Simulation summary

Q: What does TASK on r2SCAN geometries give for wurtzite CdSe (P63mc) with Ga on 6.25% of the Cd sites (1.1×10²¹ cm⁻³) (periodic array of neutral dopants, at the undoped r2SCAN+rVV10 lattice, no spin-orbit coupling) (remark: not checked against measurements; its carriers are neither clearly free nor bound)?
A: The mean energy of the Ga s level in the conduction band (above the valence band edge) is 2.88 eV, the bottom of the Ga s level in the conduction band (above the valence band edge) is 2.14 eV, the top of the Ga s level in the conduction band (above the valence band edge) is 3.26 eV, the filling of the Ga s level in the conduction band is 40 % and the share on Ga of the Ga s level in the conduction band is 34 %.